DFT results

With PET-OMat-S (machine-learned potential), we obtain for trigonal GaIn2PSb2 (space group P3m1, No. 156) an elastic constant C44 of 19.87 GPa, a Poisson's ratio (Hill average) of 0.277, a Vickers hardness (empirical estimate) of 3.479 GPa, a longitudinal speed of sound in a polycrystal of 3.813 km/s, a transverse speed of sound in a polycrystal of 2.119 km/s and an elastic Debye temperature of 223.8 K.

With Stillinger-Weber (force field), we obtain for rhombohedral ordered Cd0.8Zn0.2S0.2Se0.8 (space group R3m, No. 160) an elastic constant C44 of 27.95 GPa, a Poisson's ratio (Hill average) of 0.265, a longitudinal speed of sound in a polycrystal of 4.274 km/s, a transverse speed of sound in a polycrystal of 2.417 km/s and an elastic Debye temperature of 270.1 K.

Calculations on VWRh6 (space group P4/mmm) with PET-MAD-S 1.6 (machine-learned potential) yield an elastic constant C44 of 172.6 GPa, a Poisson's ratio (Hill average) of 0.259, a longitudinal speed of sound in a polycrystal of 5.852 km/s, a transverse speed of sound in a polycrystal of 3.339 km/s and an elastic Debye temperature of 461.0 K.

With PET-MAD-S 1.6 (machine-learned potential), we obtain for tetragonal Ga2CuAsS2 (space group I-4m2, No. 119) an elastic constant C44 of 47.54 GPa, a Poisson's ratio (Hill average) of 0.286, a longitudinal speed of sound in a polycrystal of 5.030 km/s, a transverse speed of sound in a polycrystal of 2.755 km/s and an elastic Debye temperature of 336.3 K.